Computed values

one He atom on free-standing graphene with a four-atom hole (one C and its three neighbours), at the transition state for passing through; RPBE-D3(0) on r2SCAN+rVV10 geometries (remark: the spin state depends on the k-mesh); net spin moment 0.38 μB
interstitial O atom in the vicinity of the a-Al$_2$O$_3$/a-SiO$_2$ interface, 0.9 Å deep in the amorphous Al$_2$O$_3$ measured from interface #2, number of Al bonds 4 for charge +2 e and 4 for charge -2 e; DFT-HSE06 (remark: one site in one model; the defect moves or rebonds away from this site); net spin moment (charge state 0) 0.00 μB; length of the O atom's shortest bond, to Al (charge state 0) 1.725 Å; intrinsic atomic orbital (IAO) charge of the O atom (charge state 0) -0.91 e
interstitial O near SiO$_2$-covered polar faces of GaN, 0.2 Å into the GaN from interface 1, the Ga face, (0001), of GaN against SiO2, bonded to 4 Ga at charge +2, bonded to 3 Ga at charge -2; DFT-HSE06 (remark: one site in one model); net spin moment (charge state 0) 0.00 μB; length of the O atom's shortest bond, to N (charge state 0) 1.491 Å; intrinsic atomic orbital (IAO) charge of the O atom (charge state 0) -0.49 e
Si dangling bond (backed by three Si) with added NH2 near the interface of nitrided SiO2 on Si(001), 1.4 Å from interface 1 on the Si side; DFT-HSE06 (remark: one site in one model; its depth differs with its charge); net spin moment (charge state 0) 0.00 μB
missing O atom with N added, near the boundary of amorphous La$_2$O$_3$ on amorphous SiO$_2$, z = 0.5 Å into amorphous La$_2$O$_3$, with z = 0 at interface 1; DFT-HSE06 (remark: one site in one model); net spin moment (charge state -1) 0.00 μB; length of the N atom's shortest bond, to Si (charge state -1) 1.636 Å; intrinsic atomic orbital (IAO) charge of the N atom (charge state -1) -1.01 e
Si dangling bond (backed by three N) after O addition, near the interface of Si$_3$N$_4$ on the polar faces of GaN, 1.0 Å inside the a-Si$_3$N$_4$ layer, measured from interface 2 with the N-face (000$\bar{1}$) of GaN; DFT-HSE06 (remark: one site in one model; the passivant also bonds to other atoms; its rebonding leaves an atom further out short of a bond); net spin moment (charge state +1) 0.00 μB; length of the O atom's shortest bond, to Si (charge state +1) 1.687 Å; intrinsic atomic orbital (IAO) charge of the O atom (charge state +1) -0.89 e
V_Ga near the interface of SiO$_2$ on the polar faces of Al$_{0.25}$Ga$_{0.75}$N, 5.8 Å into the Al$_{0.25}$Ga$_{0.75}$N from interface 1, the metal face, (0001), of Al$_{0.25}$Ga$_{0.75}$N against SiO$_2$, site bonded to 4 N; DFT-HSE06 (remark: one site in one model); net spin moment (charge state -2) 1 μB; shortest distance across the vacancy, N-N (charge state -2) 3.49 Å; largest Hirshfeld spin of one atom, on N (charge state -2) 0.76 μB
V_Ga near the interface of Si$_3$N$_4$ on the polar faces of Al$_{0.25}$Ga$_{0.75}$N, in Al$_{0.25}$Ga$_{0.75}$N, 3.9 Å from interface 2 (Al$_{0.25}$Ga$_{0.75}$N (000$\bar{1}$), N face, against Si$_3$N$_4$), 4 N neighbours; DFT-HSE06 (remark: one site in one model; the defect moves or rebonds away from this site); net spin moment (charge state +3) 0.00 μB; shortest distance across the vacancy, N-N (charge state +3) 1.26 Å
C vacancy with 2 N in place of 2 Si beside it near the interface of SiO2 on the polar faces of 4H-SiC, 4H-SiC(0001) Si-face/SiO$_2$, interface no. 1, 3.8 Å on the semiconductor side; DFT-HSE06 (remark: one site in one model); net spin moment (charge state +2) 0.00 μB
substitutional Ga on an Hf site near the amorphous HfO$_2$/amorphous InGa$_3$Zn$_2$O$_8$ interface, interface 2, depth 0.8 Å into a-HfO$_2$, 6 oxygen neighbors; DFT-HSE06 (remark: one site in one model); net spin moment (charge state +1) 0.00 μB; length of the Ga atom's shortest bond, to O (charge state +1) 1.803 Å; intrinsic atomic orbital (IAO) charge of the Ga atom (charge state +1) 1.06 e
N-decorated V_O near the interface between Al$_2$O$_3$ and GaN(0001), 1.1 Å inside the a-Al$_2$O$_3$ layer, measured from interface 2 with the N-face (000$\bar{1}$) of GaN; DFT-HSE06 (remark: one site in one model); net spin moment (charge state -1) 0.00 μB; length of the N atom's shortest bond, to Al (charge state -1) 1.749 Å; intrinsic atomic orbital (IAO) charge of the N atom (charge state -1) -1.17 e
interstitial O near the interface of amorphous Al2O3 on amorphous InGaZnO4, 6.0 Å into the amorphous InGaZnO4 from interface 2, bonded to 2 O at charge +2, bonded to 1 Ga + 3 In + 1 Zn at charge -2; DFT-HSE06 (remark: one site in one model; the defect moves or rebonds away from this site); net spin moment (charge state 0) 0.00 μB; length of the O atom's shortest bond, to Ga (charge state 0) 1.807 Å; intrinsic atomic orbital (IAO) charge of the O atom (charge state 0) -0.81 e
Si vacancy near the interface of pseudomorphic Ge on Si(001), 0.7 Å into the Si from interface 1, at a site bonded to 2 Ge + 2 Si; DFT-HSE06 (remark: one site in one model); net spin moment (charge state -1) 1 μB; shortest distance across the vacancy, Ge-Ge (charge state -1) 2.82 Å; largest Hirshfeld spin of one atom, on Si (charge state -1) 0.21 μB
O vacancy close to the o-HfO$_2$(100)/a-SiO$_2$ heterointerface, at a depth of 1.8 Å inside the orthorhombic HfO$_2$, measured from interface 2, with 3 Hf nearest neighbours; DFT-HSE06 (remark: one site in one model); net spin moment (charge state -2) 0.00 μB; shortest distance across the vacancy, Hf-Hf (charge state -2) 3.10 Å
an adatom of Si on free-standing monolayer InSe; DFT-HSE06 (remark: the same atoms are lower as another defect; such sites, shapes and spins missed their lab check); net spin moment (charge +2) 0.0 μB; distance from the Si atom to its nearest neighbour, Se (charge +2) 2.54 Å; height of the Si atom above the sheet's outer atomic plane (charge +2) 1.34 Å; Bader charge of the Si atom (charge +2) 0.98 e; net spin moment (charge +1) 1 μB; distance from the Si atom to its nearest neighbour, Se (charge +1) 2.52 Å
lone N atom on free-standing graphene with a 90°-rotated C-C bond (Stone-Wales defect), transition-state structure for through-plane transport; rev-vdW-DF2 on r2SCAN+rVV10 geometries (remark: bonds of the sheet break open); net spin moment 0.96 μB